At the r2SCAN level, the rubidium potassium technetium oxide Rb2KTcO4 [I-4, tetragonal] shows a lattice constant a of 6.397 Å, a lattice constant c of 7.850 Å, a density of 3.845 g/cm³, a mean distance to the nearest neighbour of 2.167 Å and a shortest distance between two atoms of 1.809 Å. At the r2SCAN level, a substitutional barium impurity at the lanthanum site (12-fold site) in La3PdCu3 intermetallic [C2, monoclinic] (substitution level 1/15) shows a lattice constant a of 5.922 Å, a lattice constant b of 19.32 Å, a lattice constant c of 3.981 Å, a mean distance from the doped site to its 12 nearest neighbours of 3.343 Å and a change in volume per atom of 1.081 %.